formula	case	method	remark	energy change on adsorption of the intact molecule (negative if bound) [eV]
amorphous SiO2 with 4.1 OH per nm²	H2O adsorbed on a full inhibitor layer of butylphosphonic acid (bound by BuPO3H2 + OH* → PC4H10O3* + H2O; 3.4 per nm²), 1.45 nm² cell	HSE06-D3(BJ)//r2SCAN+rVV10	r2SCAN+rVV10 missed its lab check on layers' densities and losses; one patch of a glass that a learned potential made; the slab has a lower form	-0.84
bare Ru(0001) surface	H2O adsorbed on a full inhibitor layer of butanethiol (bound by BuSH → C4H9S* + ½ H2; 5.7 per nm²), supercell area of 1.57 nm²	r2SCAN+rVV10	this method missed its lab check on layers' densities and losses	-0.24
bare Cu(111) surface	bis(ethylcyclopentadienyl)ruthenium adsorbed on a full inhibitor layer of HCOOH (bound by HCOOH → CHO2* + ½ H2; 6.7 per nm²), less one molecule per cell,, supercell area of 1.48 nm²	r2SCAN+rVV10	not checked against measurements	-0.97
Cu$_{2}$O(100) model of the Cu native oxide, with 5.6 bridging OH sites per nm²	H2O adsorbed on a full inhibitor layer of acetic acid (bound by AcOH + OH* → C2H3O2* + H2O; 5.6 per nm²), supercell area of 1.43 nm²	rev-vdW-DF2//r2SCAN+rVV10	r2SCAN+rVV10 missed its lab check on layers' densities and losses; the reference surface relaxed to a lower form	-0.32
a-HfO$_{2}$ (6.7 OH/nm²)	tetrakis(dimethylamido)hafnium adsorbed on a full inhibitor layer of trimethoxy(phenyl)silane (bound by SiPh(OMe)3 + H* → SiC8H11O2* + CH4O; 2.5 per nm²), less one molecule per cell,, supercell area of 1.19 nm²	ωB97M-V//r2SCAN+rVV10	not checked against measurements; one patch of a glass that a learned potential made; the reference layer relaxed to a lower form	-1.11
hydroxylated m-ZrO$_{2}$($\bar{1}$11) surface (4.5 bridging OH/nm²)	Mo(CO)6 adsorbed, supercell area of 1.33 nm²	rev-vdW-DF2//r2SCAN+rVV10	not checked against measurements	-0.51
a-Al$_{2}$O$_{3}$ (7.2 OH/nm²)	tetrakis(dimethylamido)hafnium adsorbed on a full inhibitor layer of aniline (bound by aniline + OH* → C6H6N* + H2O; 4.5 per nm²), less one molecule per cell,, supercell area of 1.11 nm²	r2SCAN+rVV10	not checked against measurements; one patch of a glass that a learned potential made; the slab has a lower form	-0.76
bare W(110) surface	Mo(CO)6 adsorbed on a full inhibitor layer of iodoethane (bound by EtI → C2H4* + I* + ½ H2; 2.7 per nm²), supercell area of 1.48 nm²	rev-vdW-DF2//r2SCAN+rVV10	not checked against measurements	-0.37
amorphous Si$_{3}$N$_{4}$, surface groups: 4.3 NH$_{2}$/nm² + 4.3 NH/nm²	WCl5 adsorbed, supercell area of 1.16 nm²	HSE06-D3(BJ)//r2SCAN+rVV10	not checked against measurements; includes a surface proton's move; one patch of a glass that a learned potential made; the slab has a lower form	-2.61
bare Pt(111)	MoO2Cl2 adsorbed on a full inhibitor layer of aniline (bound by aniline → aniline*; 1.8 per nm²), less one molecule per cell,, 1.67 nm² cell	rev-vdW-DF2//r2SCAN+rVV10	not checked against measurements	-1.63
bare C54-TiSi2(001)	HfCl4 adsorbed on a full inhibitor layer of butanal (bound by butanal → C4H7O* + H*; 3.8 per nm²), less one molecule per cell,, 1.57 nm² cell	r2SCAN+rVV10	not checked against measurements; the inhibitors move aside, over an unknown barrier; the slab has a lower form	-1.68
bare Mo(110) surface	tetrakis(dimethylamido)molybdenum adsorbed, supercell area of 1.12 nm²	optB88-vdW//r2SCAN+rVV10	not checked against measurements; the adsorbed molecule has a nearly broken bond	-3.87